Calculations on an O atom (bonded to 2 In, 1 Ga and 1 Zn; 3.24 Å from the defect) at an O vacancy (charge 0; the missing O was bonded to 1 In, 1 Ga and 1 Zn; nearest metals Zn at 2.1 Å, In at 2.3 Å, Ga at 2.5 Å, Ga at 2.6 Å and Zn at 3.2 Å) in amorphous indium gallium zinc oxide with an atomic ratio of In:Ga:Zn = 3:2:1 with LAK on r²SCAN geometries (remark: such values missed their lab check; a learned potential made the glass) yield a ¹⁷O quadrupole coupling constant (C_Q) of 2.51 MHz.
Calculations on an O atom (bonded to 1 In and 3 Zn; 2.65 Å from the defect) at an O vacancy with one H 2.9 Å away (charge -1; as H on metal; the missing O was bonded to 4 Zn; the metals nearest to the vacant site are Zn at 1.5 Å, Zn at 1.6 Å, Zn at 1.8 Å, Zn at 2.3 Å and Zn at 3.2 Å) in amorphous In-Zn-O with In:Zn = 1:2 with HSE06 on r²SCAN geometries (remark: such values missed their lab check; a learned potential made the glass; it may ionize in a larger cell; metals trap two of the electrons, and in HSE06 such forms are almost never as stable as charge +1) yield a ¹⁷O quadrupole coupling constant (C_Q) of -2.62 MHz.
With DFT (r2SCAN), we obtain for an O atom (neighbours Ga at 1.82 Å (which has 4 O), Ga at 1.90 Å (5 O), Ga at 1.96 Å (5 O); 2.24 Å from the defect) at an O vacancy holding one H (charge +1; as H on metal; the missing O was bonded to 1 In and 3 Ga; nearest metals Ga at 1.9 Å, Ga at 2.1 Å, Ga at 2.5 Å, In at 2.5 Å and Ga at 3.2 Å) in amorphous indium gallium zinc oxide with an atomic ratio of In:Ga:Zn = 1:4:1 (remark: such values missed their lab check; a learned potential made the glass) a ¹⁷O quadrupole coupling constant (C_Q) of 4.64 MHz and a η (EFG) of 0.51.
Calculations on an O atom (bonded to 2 In and 1 Ga at 1.82 to 2.30 Å) in amorphous In-Ga-O with In:Ga = 3:1 (quenched sample no. 8, free of defects) with r²SCAN with semicore states (remark: such values missed their lab check; a learned potential made the glass) yield a ¹⁷O quadrupole coupling constant (C_Q) of 4.73 MHz.
Calculations on an O atom (bonded to 1 In and 3 Zn; 3.39 Å from the defect) at an O vacancy holding one H (charge -1; as H on metal; the missing O was bonded to 1 In and 3 Zn; nearest metals Zn at 1.9 Å, Zn at 2.0 Å, Zn at 2.1 Å, In at 2.2 Å and Zn at 3.1 Å) in amorphous In-Zn-O with In:Zn = 1:3 with LAK on r²SCAN geometries (remark: such values missed their lab check; a learned potential made the glass; it may ionize in a larger cell; metals trap two of the electrons, and in HSE06 such forms are almost never as stable as charge +1; the sign means little, as η is near 1) yield a ¹⁷O quadrupole coupling constant (C_Q) of -2.03 MHz.
Calculations on an O atom (bonded to 2 In and 2 Zn; 3.69 Å from the defect) at an O vacancy (charge 0; the missing O was bonded to 4 Zn; nearest metals Zn at 1.7 Å, Zn at 1.7 Å, Zn at 1.8 Å, Zn at 2.4 Å and Zn at 3.2 Å) in amorphous In-Zn-O with In:Zn = 1:5 with HSE06 on r²SCAN geometries (remark: such values missed their lab check; a learned potential made the glass) yield a ¹⁷O quadrupole coupling constant (C_Q) of 2.84 MHz.
With r²SCAN with semicore states, we obtain for an O atom (bonded to 3 In and 1 Zn at 2.02 to 2.19 Å) in amorphous In-Zn oxide (In:Zn = 2:1) (defect-free, quenched sample 6) (remark: such values missed their lab check; a learned potential made the glass; the sign means little, as η is near 1) a ¹⁷O quadrupole coupling constant (C_Q) of -1.68 MHz.
Calculations on an O atom (bonded to 2 Ga and 1 Zn; 3.62 Å from the defect) at an O vacancy (charge 0; the missing O was bonded to 3 Ga; nearest metals Ga at 1.6 Å, Ga at 1.6 Å, Ga at 2.9 Å, Zn at 3.7 Å and Ga at 3.7 Å) in amorphous Ga-Zn-O with Ga:Zn = 5:1 with HSE06 on r²SCAN geometries (remark: such values missed their lab check; a learned potential made the glass) yield a ¹⁷O quadrupole coupling constant (C_Q) of 5.33 MHz.
With LAK on r²SCAN geometries, we obtain for an O atom (bonded to 2 In and 1 Ga; 2.47 Å from the defect) at an O vacancy holding two H (charge 0; as two H on metals; the missing O was bonded to 3 In and 1 Zn; nearest metals In at 2.0 Å, Zn at 2.3 Å, In at 2.5 Å, In at 2.5 Å and Zn at 2.6 Å) in amorphous indium gallium zinc oxide with an atomic ratio of In:Ga:Zn = 2:1:3 (remark: such values missed their lab check; a learned potential made the glass) a ¹⁷O quadrupole coupling constant (C_Q) of 4.31 MHz.
With r²SCAN with semicore states, we obtain for an O atom (bonded to 3 Ga at 1.86 to 1.95 Å) in amorphous In-Ga-O with In:Ga = 1:2 (quenched sample no. 6, free of defects) (remark: such values missed their lab check; a learned potential made the glass) a ¹⁷O quadrupole coupling constant (C_Q) of 5.91 MHz.
Calculations on an O atom (bonded to 1 In and 2 Ga at 1.86 to 2.17 Å) in amorphous In-Ga oxide (In:Ga = 1:5) (defect-free, quenched sample 8) with LAK on r²SCAN geometries (remark: such values missed their lab check; a learned potential made the glass) yield a ¹⁷O quadrupole coupling constant (C_Q) of 4.12 MHz.
With r²SCAN with semicore states, we obtain for an O atom (bonded to 1 In and 2 Ga at 1.89 to 2.17 Å) in amorphous indium gallium zinc oxide with an atomic ratio of In:Ga:Zn = 2:1:2 (quenched sample no. 6, free of defects) (remark: such values missed their lab check; a learned potential made the glass) a ¹⁷O quadrupole coupling constant (C_Q) of 3.73 MHz.
With HSE06 on r²SCAN geometries, we obtain for an O atom (bonded to 4 In; 2.52 Å from the defect) at an O vacancy holding one H (charge +1; as H on metal; the missing O was bonded to 3 In; nearest metals In at 1.9 Å, In at 2.0 Å, In at 2.1 Å, Zn at 3.5 Å and In at 3.5 Å) in amorphous In-Zn-O with In:Zn = 5:1 (remark: such values missed their lab check; a learned potential made the glass; the sign means little, as η is near 1) a ¹⁷O quadrupole coupling constant (C_Q) of -2.52 MHz.
With LAK on r²SCAN geometries, we obtain for an O atom (bonded to 1 In and 2 Ga; 2.79 Å from the defect) at an O vacancy (charge 0; the missing O was bonded to 2 In and 2 Ga; nearest metals Ga at 1.7 Å, In at 1.9 Å, Ga at 2.6 Å, In at 2.7 Å and Ga at 3.6 Å) in amorphous In-Ga-Zn oxide (In:Ga:Zn = 2:3:1) (remark: such values missed their lab check; a learned potential made the glass) a ¹⁷O quadrupole coupling constant (C_Q) of 3.81 MHz.
Calculations on an O atom (bonded to 2 In and 1 Ga at 1.94 to 2.15 Å) in amorphous In-Ga-O with In:Ga = 2:1 (quenched sample no. 7, free of defects) with LAK on r²SCAN geometries (remark: such values missed their lab check; a learned potential made the glass) yield a ¹⁷O quadrupole coupling constant (C_Q) of -2.84 MHz.
With HSE06 on r²SCAN geometries, we obtain for an O atom (bonded to 1 In and 3 Zn; 3.71 Å from the defect) at interstitial H (charge +1; as a hydroxyl; nearest metals Zn at 2.4 Å, Ga at 2.7 Å, Zn at 2.8 Å, Ga at 2.8 Å and Zn at 2.9 Å) in amorphous InGaZnO4 of low density (5.53 g/cm³) (remark: such values missed their lab check; a learned potential made the glass) a ¹⁷O quadrupole coupling constant (C_Q) of 3.07 MHz.
Calculations on an O atom (bonded to 2 Ga and 1 Zn; 2.93 Å from the defect) at interstitial H (charge -1; as H on metal; nearest metals Ga at 1.5 Å, Ga at 3.3 Å, Zn at 3.3 Å, Ga at 3.3 Å and Ga at 3.4 Å) in amorphous Ga-Zn-O with Ga:Zn = 2:1 with DFT (r2SCAN) (remark: such values missed their lab check; a learned potential made the glass; usually not the lowest form at this charge; includes a lasting rearrangement of the glass) yield a ¹⁷O quadrupole coupling constant (C_Q) of 6.20 MHz and a η (EFG) of 0.41.
With LAK on r²SCAN geometries, we obtain for an O atom (bonded to 1 In, 1 Ga and 1 Zn; to 2 In, 1 Ga and 1 Zn without the defect; 2.48 Å from the defect) at an O vacancy holding two H (charge 0; as two H on metals; the missing O was bonded to 4 In; nearest metals In at 2.1 Å, In at 2.2 Å, In at 2.3 Å, In at 2.4 Å and Ga at 3.2 Å) in amorphous indium gallium zinc oxide with an atomic ratio of In:Ga:Zn = 4:1:1 (remark: such values missed their lab check; a learned potential made the glass) a ¹⁷O quadrupole coupling constant (C_Q) of 4.69 MHz.
Calculations on an O atom (bonded to 1 Ga and 2 Zn; 3.10 Å from the defect) at an O vacancy holding two H (charge 0; as two H on metals; the missing O was bonded to 1 Ga and 3 Zn; nearest metals Ga at 1.8 Å, Zn at 2.0 Å, Zn at 2.7 Å, Zn at 2.8 Å and Zn at 3.1 Å) in amorphous Ga-Zn-O with Ga:Zn = 1:5 with DFT (r2SCAN) (remark: such values missed their lab check; a learned potential made the glass) yield a ¹⁷O quadrupole coupling constant (C_Q) of 3.57 MHz and a η (EFG) of 0.51.
With HSE06 on r²SCAN geometries, we obtain for an O atom (bonded to 1 In, 1 Ga and 2 Zn; to 1 In, 1 Ga and 1 Zn without the defect; 3.97 Å from the defect) at interstitial H (charge +1; as a hydroxyl; nearest metals Ga at 2.5 Å, Ga at 2.5 Å, Zn at 2.9 Å, In at 3.0 Å and In at 4.0 Å) in amorphous indium gallium zinc oxide with an atomic ratio of In:Ga:Zn = 1:2:1 (remark: such values missed their lab check; a learned potential made the glass; includes a lasting rearrangement of the glass) a ¹⁷O quadrupole coupling constant (C_Q) of -2.84 MHz.
With DFT (r2SCAN), we obtain for an O atom (bonded to 4 Zn; 2.58 Å from the defect) at interstitial H (charge +1; as a hydroxyl; nearest metals Zn at 2.2 Å, Ga at 2.3 Å, Zn at 2.4 Å, Zn at 2.6 Å and Ga at 2.6 Å) in amorphous Ga-Zn-O with Ga:Zn = 1:1 (remark: such values missed their lab check; a learned potential made the glass; the sign means little, as η is near 1) a ¹⁷O quadrupole coupling constant (C_Q) of 2.06 MHz and a η (EFG) of 0.97.
With HSE06 on r²SCAN geometries, we obtain for an O atom (of a hydroxyl; neighbours In at 2.18 Å (which has 6 O), In at 2.23 Å (5 O), In at 2.32 Å (5 O); H at 0.998 Å; 1.0 Å from the defect) at interstitial H (charge +1; as a hydroxyl; nearest metals In at 2.6 Å, Ga at 2.7 Å, In at 2.7 Å, In at 2.9 Å and In at 3.0 Å) in amorphous indium gallium zinc oxide with an atomic ratio of In:Ga:Zn = 3:1:1 (remark: such values missed their lab check; a learned potential made the glass) a ¹⁷O quadrupole coupling constant (C_Q) of -4.83 MHz and a η (EFG) of 0.63.
With r²SCAN with semicore states, we obtain for an O atom (bonded to 2 Ga and 2 Zn at 1.83 to 2.15 Å) in amorphous Ga-Zn oxide (Ga:Zn = 1:2) (defect-free, quenched sample 5) (remark: such values missed their lab check; a learned potential made the glass) a ¹⁷O quadrupole coupling constant (C_Q) of 2.72 MHz.
With HSE06 on r²SCAN geometries, we obtain for an O atom (bonded to 1 In, 1 Ga and 2 Zn; 2.90 Å from the defect) at an O vacancy holding one H (charge -1; as H on metal; the missing O was bonded to 3 In; nearest metals In at 1.9 Å, In at 2.2 Å, In at 2.2 Å, Zn at 3.5 Å and Zn at 3.5 Å) in amorphous indium gallium zinc oxide with an atomic ratio of In:Ga:Zn = 3:1:2 (remark: such values missed their lab check; a learned potential made the glass; it may ionize in a larger cell; metals trap two of the electrons, and in HSE06 such forms are almost never as stable as charge +1; includes a lasting rearrangement of the glass; the sign means little, as η is near 1) a ¹⁷O quadrupole coupling constant (C_Q) of -3.18 MHz.